At the LAK + Landauer transport level, the Al impurity in the Σ = 7 (0001) twist grain boundary of hcp ruthenium (substituting for Ru, 2.26 solute atoms per nm²) (remark: the same calculation in r2SCAN missed its lab check on pure metals' clean boundaries; may not be converged) shows a specific resistance added to the clean boundary's of 0.174 fΩ m², a specific resistance of 0.807 fΩ m², a mean electron reflection probability of 57.8 % and a Landauer conductance per area of 0.7156 ×10¹⁵ S/m².
According to r2SCAN + Landauer transport, RuAl (CsCl-type) Σ9[1-10](221) STGB with Ti on Al sites (3.75 solute atoms per nm²) (remark: this method missed its lab check on pure metals' clean boundaries; the solute hardly binds there; the solute's site lies off the boundary plane; may not be converged) has a specific resistance added to the clean boundary's of 0.174 fΩ m², a specific resistance of 1.02 fΩ m², a mean electron reflection probability of 58.5 % and a Landauer conductance per area of 0.5714 ×10¹⁵ S/m².
At the PBEsol + Landauer transport level, Zn at the Σ5 (001) twist grain boundary in fcc Rh (substituting for Rh, 1.38 solute atoms per nm²) (remark: the same calculation in r2SCAN missed its lab check on pure metals' clean boundaries; may not be converged) shows a specific resistance added to the clean boundary's of 0.035 fΩ m², a specific resistance of 0.456 fΩ m², a mean electron reflection probability of 51.9 % and a Landauer conductance per area of 1.138 ×10¹⁵ S/m².
At the r2SCAN + Landauer transport level, interstitial H at the Σ5 (310)[001] symmetric tilt grain boundary in θ-CuAl2 (2.2 solute atoms per nm²) (remark: this method missed its lab check on pure metals' clean boundaries; may include another fault beside the boundary; the solute hardly binds there; the solute's site lies off the boundary plane; may not be converged) shows a specific resistance added to the clean boundary's of 0.069 fΩ m², a specific resistance of 0.571 fΩ m², a mean electron reflection probability of 34.5 % and a Landauer conductance per area of 0.6051 ×10¹⁵ S/m².
According to LAK + Landauer transport, the Σ7 (321)[-111] symmetric tilt grain boundary in CsCl-type NiAl with interstitial F (1.09 solute atoms per nm²) (remark: the same calculation in r2SCAN missed its lab check on pure metals' clean boundaries; may not be converged) has a specific resistance added to the clean boundary's of 0.126 fΩ m².
At the r2SCAN + Landauer transport level, the magnesium impurity at a Σ13 (431)/[-111] symmetric tilt grain boundary in face-centered cubic copper (substituting for Cu, 1.02 solute atoms per nm²) (remark: this method missed its lab check on pure metals' clean boundaries; may not be converged) shows a specific resistance added to the clean boundary's of -0.003 fΩ m², a specific resistance of 0.139 fΩ m², a mean electron reflection probability of 13.8 % and a Landauer conductance per area of 0.9968 ×10¹⁵ S/m².
According to LAK + Landauer transport, Mg at the Σ3 (112)[1-10] symmetric tilt grain boundary (coherent twin) in bcc W (substituting for W, 8.13 solute atoms per nm²) (remark: the same calculation in r2SCAN missed its lab check on pure metals' clean boundaries; the functionals differ widely on the added resistance; may not be converged) has a specific resistance added to the clean boundary's of 0.9 fΩ m², a specific resistance of 2.01 fΩ m², a mean electron reflection probability of 59.5 % and a Landauer conductance per area of 0.2964 ×10¹⁵ S/m².
At the r2SCAN + Landauer transport level, the Ni-decorated Σ7(321)/[-111] STGB in bcc-Mo (substituting for Mo, 5.38 solute atoms per nm²) (remark: this method missed its lab check on pure metals' clean boundaries; the solute changed the boundary's structure; may not be converged) shows a specific resistance added to the clean boundary's of 0.244 fΩ m², a specific resistance of 1.01 fΩ m², a mean electron reflection probability of 54.6 % and a Landauer conductance per area of 0.5407 ×10¹⁵ S/m².